Formula & Space group & Functional & Formation energy per atom [eV atom⁻¹] \\
\hline
Pb2HgSeTe2 & P-3m1, trigonal & r²SCAN+SOC & -0.3 \\